Computed values

With r2SCAN, we obtain for Ag2MgI4 in I-42m, #121 an electronic permittivity by r2SCAN of 3.92.

With r2SCAN, we obtain for Zn2VN3 in Cmc21 an electronic permittivity by r2SCAN of 8.08.

With r2SCAN, we obtain for Zn2SnS4 in I-42m, #121 an electronic permittivity by r2SCAN of 5.67.

Calculations on Ca2BiCl in R-3m with r2SCAN yield an electronic permittivity by r2SCAN of 6.64.

With r2SCAN, we obtain for chalcopyrite MgSiN2 an electronic permittivity by r2SCAN of 4.16.

Calculations on Ca2PI in R-3m, #166 with r2SCAN yield an electronic permittivity by r2SCAN of 5.45.